Computed values

1. Si (silicon) in Fd-3m, cleavage through a sheet of As on Si sites in the (111) plane, As areal density 7.8 nm⁻², i.e. 1 per 2D primitive cell, uncharged cell, interlayer spacing 2.36 Å at the cut: r2SCAN+rVV10 on r2SCAN geometries (remark: not checked against measurements; the guests' form in the crystal is probably only metastable) change in relaxed work of separation per As atom (bulk-to-surface segregation energy, negative if embrittling) -2.05 eV, relative change in relaxed cleavage energy compared with the pristine crystal -75.1 %, Griffith work of fracture after relaxation (both fracture surfaces together) 0.846 J/m^2